Simulation summary

two-Si-coordinated N dangling bond with extra H near the interface of Si3N4 and the polar faces of Al0.25Ga0.75N, 3.3 Å into amorphous Si3N4 from interface 1 (metal-polar Al0.25Ga0.75N(0001)/Si3N4) by DFT-HSE06 (remark: one site in one model; the defect moves or rebonds away from this site; a lower structure may be missing; not checked against measurements) => binding energy (positive if bound) relative to interstitial H 5.7 Å into the amorphous Si3N4 (Fermi level at mid-gap of Al0.25Ga0.75N) 1.32 eV, binding energy (positive if bound) relative to interstitial H 5.7 Å into the amorphous Si3N4 (Fermi level at the CBM of Al0.25Ga0.75N) -1.22 eV